bare (110) face of molybdenum, reaction MoO2Cl2 → MoO2Cl* + Cl* at a full inhibitor layer of acetylacetone (enol) (bound by Hacac → C5H7O2* + ½ H2; 3.3 per nm²), supercell area of 1.54 nm²
functional: r2SCAN+rVV10
remark: not checked against measurements; an unconfirmed saddle
transition-state energy referenced to the reactants at infinite separation: 0.43 eV

bixbyite indium oxide (Ia-3, No. 206), (O_i + Hf_In) complex, charge -1, on the In site with 6 O at 2.13 to 2.23 Å, atom: In with 7 O at 2.14 to 2.59 Å, 2.1 Å from the defect
functional: PBEsol ΔSCF on r2SCAN geometries
remark: such values missed their lab check, which had only other elements
In 3d binding energy shift with respect to the corresponding site in the pristine bulk: -0.54 eV
In 3d binding energy minus its site-averaged value in the defect-free lattice: -0.53 eV

gas-phase reaction NH3 + SiH(OSiH3)3 → H2 + Si(NH2)(OSiH3)3, second reactant: a molecular model of a hydride; surface modeled: silica
functional: PBE0-D3(BJ)//ωB97X-D3(BJ)
remark: not checked against measurements
ΔrH(298 K): -59.8 kJ/mol

low-density a-InGaZnO4 (ρ = 5.24 g/cm³), O atom (neighbours Zn at 1.90 Å (which has 4 O), In at 2.04 Å (4 O), In at 2.15 Å (5 O); 2.36 Å from the defect) at an O vacancy holding one H (charge 0; as H on metal; the missing O was bonded to 2 In and 1 Zn; nearest metals In at 1.8 Å, In at 1.9 Å, Zn at 2.2 Å, Zn at 2.5 Å and In at 3.5 Å)
functional: HSE06 on r2SCAN geometries
remark: a learned potential made the glass; this form is never the stable one in HSE06
local s spin magnetization inside the PAW sphere: 0.005 electrons
l = 1 projected spin population in the atom's PAW augmentation sphere: 0.082 electrons

bare Mo(110) vs. a-SiO2 (4.1 OH/nm²), initial uptake of Mo(CO)6 after the inhibitor butanal (100 Pa; a layer with a one-molecule gap in each cell wherever it stays), precursor partial pressure 10 Pa
functional: transition-state theory on optB88-vdW//r2SCAN+rVV10 (no better than guessing on published processes)
remark: r2SCAN+rVV10 missed its lab check on sticking probabilities; first steps on ideal surfaces, not a film's selectivity; one patch of a glass that a learned potential made; the slab has a lower form; this approach missed its lab check on selectivity
log10[uptake rate on Mo(110) / uptake rate on SiO2] at 150 °C: -15.6
log10[uptake rate on Mo(110) / uptake rate on SiO2] at 250 °C: -13.3
log10[uptake rate on Mo(110) / uptake rate on SiO2] at 350 °C: -11.6

gaseous SnF(OH), name: fluoro(hydroxo)tin
functional: ωB97M-V without VV10//ωB97X-D3(BJ)
remark: not checked against measurements
static electronic polarizability (αxx + αyy + αzz)/3: 6.43 Å^3

amorphous oxide with a metal composition of In:Ga:Zn = 5:1:6, O atom (bonded to 2 In and 2 Zn; 2.14 Å from the defect) at interstitial H (charge +1; as a hydroxyl; nearest metals Zn at 2.3 Å, In at 2.4 Å, In at 2.5 Å, Zn at 2.6 Å and In at 3.0 Å)
functional: HSE06 on r2SCAN geometries
remark: such values missed their lab check; a learned potential made the glass
¹⁷O NMR quadrupolar coupling parameter C_Q: 2.65 MHz

one nitrogen atom introduced into the amorphous Ta2N structure, in one cell, at the highest saddle of the easiest endless path, with nearby atoms Ta 2.00, Ta 2.03, Ta 2.18, Ta 2.22, Ta 2.54 Å away, without zero-point energy
functional: PBEsol on rescaled r2SCAN geometries
remark: not checked against measurements; exchange with the host's own atoms wasn't searched, and may be easier; for H in metallic glasses such barriers are mostly above the measured ones; a learned potential made the glass
activation energy for permeation per atom relative to N2 gas: -0.59 eV
diffusion activation energy ED: 2.15 eV

the gas-phase dissociation CFClBr → CClBr + F
functional: B2GP-PLYP-D3(BJ)//ωB97X-D3(BJ)
remark: not checked against measurements
D_0: 4.21 eV

CH2NC(CH3)NC_ads on iridium (111)
functional: optB88-vdW//rev-vdW-DF2
remark: the same calculation in rev-vdW-DF2 missed its lab check
formation energy referenced to gas-phase CH4, NH3 and H2: 3.97 eV

La in place of Zr paired with a vacancy of O at the 180° domain wall on (010) in polar orthorhombic (Pca21) ZrO2, with the tetragonal pattern kept and the polar layers in register, charge +1, defect at (0, 0, 0) and (0.25, -0.25, 0.25) of the non-polar parent's cell, 3-fold O site, one defect per 54 Å² of wall, wall moving with oxygen staying in its cation tetrahedron
functional: r2SCAN on r2SCAN+rVV10 geometries
remark: not checked against measurements
activation energy for motion of an equal area of pristine domain wall: 0.056 eV

formation of H⁺ and SO2 by cleavage of the rearranged molecular ion HSO2⁺ in the gas phase
functional: ωB97M-V//ωB97X-D3(BJ)
remark: not checked against measurements
dissociation energy at 0 K: 6.38 eV

N adsorbed on clean Ni(100), coverage 1.0 nm⁻², cell area 0.96 nm²
functional: r2SCAN+rVV10
remark: from a provisional projection; its electronic state is in doubt
average ICOHP of the N-Ni bonds for added N coordinated to 5 Ni: -2.94 eV
⟨ICOBI⟩(N–Ni), added N, CN_Ni = 5: 0.41

elementary step *RuO → *Ru + *O on Ru(10-11)
functional: RPBE//rev-vdW-DF2
Ea from the adsorbed reactant: 0.25 eV

substitutional F_O in the a-SiO2-based stack between Ru(0001) electrodes, O excess 1.1 nm⁻², site coordinated to 1 Ru and 1 Si, 2.4 Å from the electrode's surface plane at interface 1, 10.5×10¹³ cm⁻²
functional: GGA-PBEsol
remark: one site in one model
electrons donated by the defect to the electrode (Bader): 0.43
Bader charge on F: -0.85 e

CH3N(CH2)NH2_ads on cobalt (0001)
functional: RPBE//rev-vdW-DF2
remark: the same calculation in rev-vdW-DF2 missed its lab check
formation energy referenced to gas-phase CH4, NH3 and H2: 4.35 eV

carbon-doped oxide (SiCOH) with one CH3 for every three Si (amorphous Si30C10O55H30 model), reaction Si-CH3 + H2 → Si-H + CH4 of one molecule with one Si-CH3 bond, scission of one 1.83 Å bond chosen for its low-lying transition state, with 3 O and 1 C around the attacked silicon and 3 H and 1 Si around the leaving carbon, whose other bonds lie 107°, 112° and 113° from it
functional: rev-vdW-DF2 on r2SCAN+rVV10 geometries
remark: not checked against measurements; the glass is a bond-switching model
insertion energy of the intact molecule from the gas phase to a site beside the bond in the empty glass: -0.10 eV

freestanding (001)-oriented tetragonal Hf0.5Zr0.5O2 (P42/nmc) thin film with a thickness of 6 cation layers, indices defined for lattice constants 3.6, 3.6, 5.2 Å, hafnium and zirconium occupying alternate planes, double-sided adsorption with 1 HCl per side in a 26 Å² cell
functional: LDA on r2SCAN+rVV10 geometries
remark: not checked against measurements; the film left that phase as it relaxed, and what it became depends on the search; sensitive to the arrangement of H
unsigned vacuum potential jump ΔV_vac between opposite faces: 0.00 eV

SiHI adsorbed on Si-terminated ZrSi2(021) (axes c < a < b)
functional: rev-vdW-DF2
net atoms-in-molecules (AIM) charge of the adsorbate: -0.13 e
Δφ on adsorption at 0.92 nm² per adsorbate: -0.03 eV
upper end of the adsorbate's harmonic vibrational spectrum: 2088 1/cm

(101)-oriented α-cristobalite SiO2 with 4.9 single surface silanol groups per square nanometer, etch step (*O)3SiCl + HF(g) → (*O)3SiF + HCl(g) (HF replacing Cl), in-plane cell area of 1.63 nm²
functional: r2SCAN+rVV10
vacuum-aligned HOMO level of the starting slab: -8.23 eV
slab LUMO energy vs. vacuum before the reaction step: -1.58 eV
change Δp in the outward component of the cell's electric dipole moment from the starting surface to the activated complex: 0.19 e Å

amorphous Al2O3 film surface with an areal OH density of 7.2/nm², inhibitor layer of hexamethyldisilazane (bound by SiMe3(NHSiMe3) + H* → SiC3H9* + SiC3H11N), 0.9 molecules per nm² in a 1.11 nm² surface cell
functional: r2SCAN+rVV10
remark: one patch of a glass that a learned potential made; the slab has a lower form; this layer may not form
⟨d(Si–O)⟩ for bonds to the surface: 1.62 Å
mean Bader charge of the largest adsorbed fragment of a molecule: 0.83 e
change in the cell's dipole moment from the uninhibited surface (positive if its positive end points outward): -0.02 e Å

gas-phase reaction AlCl3 + H2O → AlCl2(OH) + HCl
functional: transition-state theory on PBE0-D3(BJ)//ωB97M-V
remark: not checked against measurements; the saddle lies below the separated products; the reactants first form a complex; the barrier from the reactants' complex may be much higher
log10 of the rate per molecule in s⁻¹ at a co-reactant partial pressure of 100 Pa and 200 °C: 5.1
log10 of the rate per molecule in s⁻¹ at a co-reactant partial pressure of 100 Pa and 300 °C: 5.2
log10 of the rate per molecule in s⁻¹ at a co-reactant partial pressure of 100 Pa and 400 °C: 4.9

monoclinic hafnium oxide, (F_i + Sn_Hf) complex, charge -3, atom: O with 3 Hf at 1.99 to 2.89 Å, 1 Sn at 2.32 Å, 1 F at 2.39 Å and 1 O at 2.40 Å, 2.3 Å from the defect
functional: r²SCAN
ground-state partial charge on oxygen from Bader analysis: -1.28 e
change in O Bader charge relative to the perfect crystal: 0.01 e

gas-phase reaction InMe(NMe2)2 → InMe(NMe2) + NMe2
functional: a collision-limit estimate on PBE0-D3(BJ)
remark: not checked against measurements
upper-limit estimate of log10(k∞ / s⁻¹) at T = 200 °C: -5.7
upper-limit estimate of log10(k∞ / s⁻¹) at T = 300 °C: -1.3
upper-limit estimate of log10(k∞ / s⁻¹) at T = 400 °C: 1.8